Calculated properties

| Crystal | Space group | Theory | Remark | Energy relative to the composition-weighted average of SrI2 and CaI2 in their P-62m forms [meV/atom] |
|---|---|---|---|---|
| Sr2CaI6 | P-62m | r²SCAN | doubtful: the cell and its end members may not have kept one structure | -8.045 |